First-principles data

magnesium zinc cadmium telluride MgZnCd3Te5 (P1) by GGA-PBEsol -> G_H 14.99 GPa, Young's modulus E in the Hill approximation 40.16 GPa, max. Γ phonon freq. (computed cell) 246.8 1/cm, mixing energy relative to MgZn4Te5 and MgCd4Te5 in the I-4 structure 1.476 meV/atom, Voigt-Reuss-Hill Poisson ratio ν_VRH 0.339, polycrystalline longitudinal elastic wave velocity v_l 3.374 km s⁻¹
Sc-Co-Ni-Pt compound Sc6Co2Ni3Pt (I4mm) by r²SCAN (remark: doubtful) -> G_H 58.36 GPa, Young's modulus E in the Hill approximation 149.9 GPa, max. Γ phonon freq. (computed cell) 286.0 1/cm, mixing energy relative to Sc3CoNi2 and Sc3CoPt2 in the P4/mmm structure -4.964 meV/atom, Voigt-Reuss-Hill Poisson ratio ν_VRH 0.285, polycrystalline longitudinal elastic wave velocity v_l 5.435 km s⁻¹
BeNaAgSiSe4 (I-4) by PET-OMat-S (machine-learned potential) -> G_H 13.09 GPa, Young's modulus E in the Hill approximation 35.71 GPa, elastic tensor component C11 72.02 GPa, elastic tensor component C12 37.29 GPa, elastic tensor component C13 37.59 GPa, elastic tensor component C33 43.72 GPa
calcium aluminum gallium arsenide Ca3AlGaAs4 (C2) by PET-OMat-S (machine-learned potential) -> G_H 27.11 GPa, Young's modulus E in the Hill approximation 68.35 GPa, max. Γ phonon freq. (computed cell) 331.2 1/cm, mixing energy relative to Ca3Al2As4 and Ca3Ga2As4 in the C2/c structure 0.289 meV/atom, Voigt-Reuss-Hill Poisson ratio ν_VRH 0.261, polycrystalline longitudinal elastic wave velocity v_l 4.664 km s⁻¹
SnPb2SiO8 (Cmmm) by PET-OMAD-S (machine-learned potential) -> G_H 68.87 GPa, Young's modulus E in the Hill approximation 182.2 GPa, Voigt-Reuss-Hill Poisson ratio ν_VRH 0.323, polycrystalline longitudinal elastic wave velocity v_l 5.740 km s⁻¹, aggregate shear-wave velocity V_S 2.938 km s⁻¹, θ_D^el 428.6 K
Cu2PSe4 (I-42m) by SevenNet-l3i5 (machine-learned potential) -> G_H 11.44 GPa, Young's modulus E in the Hill approximation 30.90 GPa, elastic tensor component C11 44.24 GPa, elastic tensor component C12 27.72 GPa, elastic tensor component C13 31.12 GPa, elastic tensor component C33 42.01 GPa
Zn5SSe3Te (Imm2) by PET-OMat-S (machine-learned potential) -> G_H 26.56 GPa, Young's modulus E in the Hill approximation 68.56 GPa, Voigt-Reuss-Hill Poisson ratio ν_VRH 0.291, polycrystalline longitudinal elastic wave velocity v_l 4.243 km s⁻¹, aggregate shear-wave velocity V_S 2.305 km s⁻¹, θ_D^el 265.3 K
NaBrCl2 (P63/mmc) by GGA-PBEsol -> G_H 2.62 GPa, Young's modulus E in the Hill approximation 7.42 GPa, elastic tensor component C11 14.54 GPa, elastic tensor component C12 8.37 GPa, elastic tensor component C13 15.14 GPa
Sr-Cu-Ga compound SrCuGa (P4/nmm) by MACE-MPA-0 (machine-learned potential) -> G_H 11.96 GPa, Young's modulus E in the Hill approximation 29.56 GPa, elastic tensor component C11 68.77 GPa, elastic tensor component C12 6.22 GPa, elastic tensor component C13 11.42 GPa, elastic tensor component C33 14.22 GPa
LaNi2Ga (P63/mmc) by PET-OMat-S (machine-learned potential) -> G_H 30.44 GPa, Young's modulus E in the Hill approximation 81.17 GPa, elastic tensor component C11 158.3 GPa, elastic tensor component C12 72.74 GPa, elastic tensor component C13 48.83 GPa, elastic tensor component C33 100.7 GPa
Au3Zn (P4/mmm) by PET-OMAD-S (machine-learned potential) -> G_H 19.91 GPa, Young's modulus E in the Hill approximation 57.20 GPa, elastic tensor component C11 164.9 GPa, elastic tensor component C12 142.3 GPa, elastic tensor component C13 145.7 GPa, elastic tensor component C33 155.9 GPa
indium gallium phosphide InGa4P5 (R3m) by GFN1-xTB (tight binding) -> G_H 37.10 GPa, Young's modulus E in the Hill approximation 94.75 GPa, elastic tensor component C11 123.8 GPa, elastic tensor component C12 44.92 GPa, elastic tensor component C13 39.54 GPa, elastic tensor component C33 141.7 GPa